First-principles data

CoPdSb (P4/nmm, #129)
functional: DFT-r2SCAN
imaginary part of the interband dielectric function at 3 eV: 13
imaginary part of the interband dielectric function at 5 eV: 7.3

Sr2Ag4Zn5 (Fmmm, #69)
functional: DFT-r2SCAN
E_f: -0.20 eV atom⁻¹